We ran r2SCAN+rVV10 on an antiparallel bilayer of HfS2 with its upper layer shifted 1/6 of the cell's long diagonal from AbC CbA stacking (at +2% biaxial strain, sites lettered from the bottom, anions in capitals, AbC AcB is at 1/3) (remark: not checked against measurements) and found that its energy relative to AbC AcB stacking is 38.31 meV per unit cell, its interlayer spacing between the facing atomic planes is 3.384 Å and its electrostatic potential step (vacuum above minus below) is 4.9 mV.
When a surface N atom (bonded to H and 2 Si; 1.8 Å below the surface's top heavy atom; one of 5 alike) of amorphous Si3N4 with 4.3 F and 4.3 NH per nm² is calculated with r2SCAN on r2SCAN+rVV10 geometries (remark: one small patch, and a learned potential made the glass; the surface is metastable, as it has a lower form), the Bader charge of N (ground state) is -1.97 e, the Bader charge of N (with the core hole, counting its charge) is -1.63 e and the range of the initial-state N 1s shifts over the like atoms (highest less lowest) is 0.54 eV.
When an O atom (bonded to 1 In and 2 Zn at 1.89 to 2.03 Å) in amorphous InGaZnO4 of low density (4.75 g/cm³) (defect-free, quenched sample 7) is calculated with r2SCAN with semicore states (remark: such values missed their lab check; a learned potential made the glass), the quadrupole coupling C_Q of ¹⁷O is 5.51 MHz.
We ran PBE0-D3(BJ)//ωB97X-D3(BJ) on the gas-phase dissociative electron attachment e⁻ + Mo(CO)(PMe3) → Mo(PMe3)⁻ + CO (remark: not checked against measurements) and found that its thermochemical threshold energy at 0 K is 1.72 eV.
When Os at an interstitial site in c-Si (charge +1, spin 1/2, about D2d symmetry, nucleus: Si with 4 Si at 2.35 to 2.36 Å, 4.53 Å from the atom with the most spin, mean of 4 alike) is calculated with DFT-HSE06 (remark: sensitive to the k-mesh; the isotropic part lacks core polarization), the isotropic ²⁹Si hyperfine coupling a is -23.2 MHz and the axial ²⁹Si hyperfine coupling b (A∥ = a + 2b) is -2.20 MHz.
We ran TASK on V_O + 2 H near the a-HfO$_{2}$/a-In$_{3}$GaZn$_{2}$O$_{8}$ interface (6.4 Å from interface 1 on the amorphous In$_{3}$GaZn$_{2}$O$_{8}$ side) (remark: one site in one model; the glass itself may hold the carrier; the passivant doesn't stay bonded at the defect; the same calculation in HSE06 missed its lab check) and found that its transition level above valence band of amorphous In3GaZn2O8 (+4/+2) is 1.47 eV.
We ran HSE06 at r2SCAN's lattice on a defect pair of a N-for-O substitution and a C-for-O substitution in HfZrO$_{4}$ in Pc (polar orthorhombic phase, Hf and Zr in alternate (001) planes, charge +1, at a 4-fold site of O, C1 symmetry, local vibrational mode: the only one, mainly a stretch of N-C) (remark: its lab check passed, but had no case like this) and found that its harmonic wavenumber is 1443 cm-1.
We ran RPBE + dilute-defect thermodynamics with r2SCAN vibrations on the Hf vacancy in Hf$_{2}$Si in I4/mcm (remark: the same calculation in r2SCAN missed its lab check on diffusion in compounds) and found that its log10 of the equilibrium concentration per lattice site at 400 °C (stoichiometric crystal) is -25.7, its log10 of the equilibrium concentration per lattice site at 400 °C (0.2 at.% excess Hf) is -33.0 and its log10 of the equilibrium concentration per lattice site at 400 °C (0.2 at.% excess Si) is -20.8.
We ran rev-vdW-DF2 on O_Ni in δ-Ni$_{2}$Si(100) (Ni-terminated, 3.8 Å below the surface) (cell edges b₀ < a₀ < c₀, O sits off the site in the optimized structure) (remark: this method missed its lab check on pure metals; the clean slab may be magnetic) and found that its substitution energy (O taken from gaseous H2O minus H2, Ni returned to ferromagnetic solid Ni) is 2.33 eV.
When SiGe (F-43m) at a substitutional B doping level of 8.7×10²⁰ cm⁻³ (Ge-site dopant fraction x = 3.7%) (ordered alloy, periodic dopants in charge state q = 0, undoped lattice parameters from r2SCAN, w/o SOC) is calculated with LAK on r2SCAN geometries (remark: not checked against measurements), the dopant scattering potential for holes (rms matrix element times cell volume, between states 0.65 Å⁻¹ apart and 0.43 eV from the band edge) is 11 eV Å³.
We ran r2SCAN+rVV10 on the reaction Ta-O + HF → Ta-F + H-O of one molecule with one Ta-O bond in amorphous Ta2O5 (at one 2.01 Å bond picked for a low transition state, with the attacked Ta bonded to 5 O, and the leaving O to 3 Ta at angles of 100° and 141° to the bond) (remark: a learned potential made the glass) and found that its zero-point correction to the energy of the molecule beside the bond before it reacts (relative to the free gas and the empty glass) is 0.05 eV.
We ran r2SCAN with a full core hole on an O atom (neighbours Zn at 1.89 Å (which has 4 O), Zn at 1.93 Å (4 O), Zn at 2.04 Å (4 O), Zn at 2.40 Å (5 O)) in non-crystalline In–Ga–Zn oxide with [In]:[Ga]:[Zn] = 1:1:2 (pristine, quenched model 2, 1 eV broadening, energies calibrated against the measured ZnO peak) (remark: such values missed their lab check; a learned potential made the glass) and found that its onset of the O K-edge absorption (where the cross-section reaches 0.25 Mb) is 532.01 eV, its centroid of the O K-edge absorption (over 528 to 548 eV) is 538.48 eV, its peak energy of the O K-edge absorption (1st of 2 peaks) is 535.3 eV and its peak energy of the O K-edge absorption (2nd of 2 peaks) is 541.5 eV.